Sn3GeSi2 (space group C222) by PBEsol (remark: doubtful: it relaxed to a cell whose proportions differ from the given one's by over 8%) -> energy relative to the I-4m2 ordering -0.206 meV atom⁻¹